crystal & case & method & remark & result \\
\hline
hydroxylated monoclinic HfO2(-111), with 2.3 terminal OH, 2.3 bridging OH and 2.3 H2O per nm² & recoil ejection of H from the surface, outermost H atom with 1 H-O bond to the surface, 5.961 eV recoil along the outward surface normal, 1.31 nm² cell, 0 K, single trajectory & r2SCAN molecular dynamics & - & kinetic energy of the H along the normal (at 1.68 fs) 4.14 eV; kinetic energy of the H along the normal (at 3.88 fs) 1.56 eV; kinetic energy of the H along the normal (at 7.79 fs) 0.41 eV; kinetic energy of the H along the normal (at 14.72 fs) 0.25 eV; kinetic energy of the H along the normal (at 22.02 fs) 0.25 eV; kinetic energy of the H along the normal (at 29.37 fs) 0.25 eV \\
amorphous SiO$_{2}$ with 2.1 OSiMe3 and 2.1 OH groups per nm² & recoil ejection of H from the surface, PKA: H with 1 H–O bond to the surface, depth from topmost atom: 3.80 Å, E$_{PKA}$ = 8.55 eV, direction: outward normal, cell: 1.45 nm², temperature: 0 K, one trajectory & r2SCAN molecular dynamics & a learned potential made the glass & kinetic energy of the H along the normal (at 15.12 fs) 1.40 eV; kinetic energy of the H along the normal (at 18.27 fs) 1.22 eV; kinetic energy of the H along the normal (at 21.54 fs) 1.21 eV; kinetic energy of the H along the normal (at 24.84 fs) 1.22 eV; kinetic energy of the H along the normal (at 28.13 fs) 1.22 eV; kinetic energy of the H along the normal (at 31.43 fs) 1.21 eV \\